DFT results

Calculations on a (310)-oriented cubic CoSi surface [P2₁3] (outer planes as cut: Si/Si/Co/Si at depths of 0.0/0.2/0.3/0.6 Å) with r2SCAN+rVV10//rev-vdW-DF2 (remark: not checked against measurements) yield a surface energy per unit area (at mid-range chemical potentials) of 2.55 J m-2.
With LAK on r2SCAN geometries, we obtain for an O atom (bonded to 2 In and 1 Ga; 3.91 Å from the defect) at interstitial H (charge +1; as a hydroxyl; nearest metals Ga at 2.3 Å, Ga at 2.5 Å, Zn at 2.7 Å, Ga at 3.3 Å and In at 3.3 Å) in amorphous indium gallium zinc oxide with an atomic ratio of In:Ga:Zn = 2:1:2 (remark: such values missed their lab check; a learned potential made the glass; includes a lasting rearrangement of the glass) an electric quadrupole coupling constant C_Q of the O-17 nucleus of 3.92 MHz.
Calculations on polar orthorhombic (Pca21) HfO2 ((111) film at +3% biaxial strain, uniform polarization reversal with oxygen crossing the cation planes, through Pbcm) with DFT-r2SCAN (remark: the same calculation in r2SCAN+rVV10 missed its lab check; real films switch at far lower fields) yield a forward intrinsic coercive field (maximum-slope estimate from the switching path) of 18.5 MV/cm and an intrinsic coercive field from the maximum slope of the switching path, backward of 18.6 MV/cm.
With ωB97M-V/SMD//B3LYP-D4, we obtain for the second intermediate in the aqueous cleavage of the Si-Ge bond of SiH2(OH)-GeH3 (a cluster model of SiGe) by water (3 further explicit waters, in pure water, associative path; at this point: with the bond broken and a new group on the center) an intrinsic atomic orbital (IAO) charge on the Si center of 1.40 e and an IAO atomic charge on the departing Ge atom of -0.28 e.